Simulation summary

Calculations on the gas-phase HfH<sub>3</sub>Cl + SiH<sub>4</sub> ligand-exchange product complex before dissociation into HfH<sub>4</sub> and SiH<sub>3</sub>Cl (singlet state) with ωB97X-D3(BJ) yield a MBO of the extra H–Si bond between the two reactants of 0.44 and a net charge of the first reactant fragment from Hirshfeld population analysis of -0.02 e.